Ca2CuP [Amm2] was studied in DFT-r2SCAN, where its elastic constant (C44) equals 28.5 GPa, its elastic constant (C55) equals 44.7 GPa and its elastic constant (C66) equals 40.8 GPa.

Within DFT-r2SCAN, Pd7P3 [R-3] is found to have an elastic constant (C11) of 216 GPa, an elastic constant (C12) of 157 GPa, an elastic constant (C13) of 127 GPa, an elastic constant (C33) of 215 GPa, an elastic constant (C44) of 24.1 GPa and an elastic constant (C14) of 8.3 GPa.